Simulation summary

Y5Fe2 in C2/c, (100) surface, 7.7 Å film | vdW-DF2 (remark: doubtful: it includes the strain energy of another functional's geometry) | surface energy per unit area 0.93 J/m2
InSbTe4 in C2/m, (010) surface, 8.6 Å film | DFT (PBEsol) | surface energy per unit area 0.38 J/m2
ordered Hf0.25Zr0.75Sb0.5P0.5 in No. 156, (11-20) face, 3.8 Å thick | PET-OMat-S (machine-learned potential) (remark: doubtful) | surface energy per unit area 1.08 J/m2
Ag1 Ti2 in No. 139, (101) face, 14.1 Å thick | HISS (remark: doubtful: it includes the strain energy of another functional's geometry) | surface energy per unit area 2.15 J/m2
Ge1 Mg1 Mn1 in No. 129, (100) face, 9.6 Å thick | DFT (r2SCAN) (remark: doubtful: it includes the strain energy of another functional's geometry) | surface energy per unit area 1.23 J/m2
B2 Ni3 Pd1 in No. 42, (110) face, 3.7 Å thick | vdW-DF (remark: doubtful: it includes the strain energy of another functional's geometry) | surface energy per unit area 1.50 J/m2
YZrGe in P4/nmm, (100) surface, 8.3 Å film | DFT (r2SCAN) | surface energy per unit area 1.56 J/m2
Cr1 Ga5 Ti6 in No. 71, (001) face, 12.0 Å thick | hybrid DFT (HSE06) (remark: doubtful: it includes the strain energy of another functional's geometry) | surface energy per unit area 1.74 J/m2